First-principles data

1. Bi4O5S (P2/c, monoclinic): PET-MAD, harmonic, on a structure that the potential relaxed and DFT didn't lowest optical phonon at Γ (negative if imaginary) by a learned potential -18 cm⁻¹, highest phonon at Γ without the LO shift by a learned potential 577 cm⁻¹, lowest phonon among the waves that double the cell (negative if imaginary) by a learned potential -22 cm⁻¹, most imaginary phonon (negative, or 0 if there is none) by a learned potential -22 cm⁻¹, top of the phonon spectrum by a learned potential 590 cm⁻¹
2. CoMoP5Pd3 (P2_1, monoclinic): r2SCAN+rVV10 density 7.32 g/cm³, energy above competing phases 104 meV/atom, cohesive energy 4.67 eV/atom, states at Fermi level 0.30 per eV per atom
3. CuLa3O5 (P2_1/m, monoclinic): r²SCAN volume 18.0 Å³/atom
4. As2GePd (P-3m1, trigonal): r2SCAN+rVV10 density 7.21 g/cm³, energy above competing phases 315 meV/atom, cohesive energy 3.61 eV/atom, states at Fermi level 0.44 per eV per atom
5. Fe6O19Ta4 (P-31m, trigonal): r²SCAN largest atomic moment 3.66 μB, magnetisation 0.00 T, lead of parallel spins over the best other order -310 meV per magnetic atom
6. V2O5 (C2/c): r²SCAN formation energy -2.44 eV/atom [expt.: V2O5 (orthorhombic, Pmmn): formation enthalpy = -1551 kJ/mol (298 K)]
7. KF (Amm2): r²SCAN magnetic moment 0.00 μB/atom
8. Cu8Si (Fm-3m): r²SCAN density 8.52 g/cm³, energy above competing phases 30 meV/atom, cohesive energy 4.00 eV/atom, states at Fermi level 0.24 per eV per atom